Computed values

formula & symmetry & case & functional & cell volume per atom [Å^3/atom] \\
\hline
S2 Se1 Te3 Zn6 & P31m & - & SevenNet-0 (machine-learned potential) & 25.4 \\
ZrTi & Pm-3m & at 15 GPa & PET-OMat-S (machine-learned potential) & 17.5 \\
Hf1 N3 Ti1 Zr1 & C2/m & (001) biaxial strain, ε = +1% & DFT (r2SCAN) & 11.2 \\
Mo3 N2 W1 & Imm2 & (001) biaxial strain, ε = +3% & PET-OMat-S (machine-learned potential) & 12.4 \\
Al1 Cu2 Ga1 Te4 & I-4 & (001) biaxial strain, ε = -0.5% & DFT (PBEsol) & 26.7 \\
S1 Te7 W4 & P3m1 & - & rev-vdW-DF2 & 24.4 \\
KLaZrTiO6 & P2/m & - & DFT (PBE) & 13.3 \\
Al1 Ca1 La1 O4 & I4mm & (110) biaxial strain, ε = +2% & MACE-MPA-0 (machine-learned potential) & 12.6 \\